PBEsol with the coupling to phonons gives ZnSrNa₂ in P4mm, No. 99 a Sommerfeld coefficient of 4.31 mJ/(mol K²).